r2SCAN+rVV10 gives interstitial Na in In4As3P [P-43m] (remark: may include the filling of a band) a single-atom sodium binding energy in the host of -0.45 eV and an insertion voltage for a single Na atom of -0.45 V.

r2SCAN+rVV10 gives the point defect Na(i) in MgHg2Cd2Te5 [I-4m2, No. 119] (remark: may include the filling of a band) a single-atom sodium binding energy in the host of 0.60 eV and an insertion voltage for a single Na atom of 0.60 V.

r2SCAN predicts that the point defect Na(i) in Sr6Cu3N5 [P42mc, No. 105] (remark: may include the filling of a band) has a single-atom sodium binding energy in the host of -2.26 eV and an insertion voltage for a single Na atom of -2.26 V.

r2SCAN predicts that the point defect Na(i) in c-trizirconium tetranitride (remark: may include the filling of a band) has a single-atom sodium binding energy in the host of -7.75 eV and an insertion voltage for a single Na atom of -7.75 V.

r2SCAN predicts that the point defect Na(i) in keatite silicon(IV) oxide (remark: may include the filling of a band, for that concentration alone) has a single-atom sodium binding energy in the host of -1.35 eV.

r2SCAN gives the point defect Na(i) in MgRuO4 [P2/c, No. 13] (remark: with one Mg atom pushed out of its site, may include the filling of a band) a single-atom sodium binding energy in the host of 1.78 eV and an insertion voltage for a single Na atom of 1.78 V.

r2SCAN gives the point defect Na(i) in Mg2As2O7·2H2O [P21/c, No. 14] (remark: may include the filling of a band) a single-atom sodium binding energy in the host of 0.47 eV and an insertion voltage for a single Na atom of 0.47 V.

r2SCAN gives interstitial Na in Sr4Bi6O19 [I23] (remark: may include the filling of a band) a single-atom sodium binding energy in the host of 2.62 eV and an insertion voltage for a single Na atom of 2.62 V.